{"formula": "single gas-phase pair of neutral Lu atoms", "case": "lowest-energy spin-unrestricted solution found", "xc": "scalar-relativistic LDA", "remark": "unlike r2SCAN's", "net number of unpaired spins (1.2 Å apart)": 0.00, "net number of unpaired spins (1.8 Å apart)": 0.00, "net number of unpaired spins (2.2 Å apart)": 2}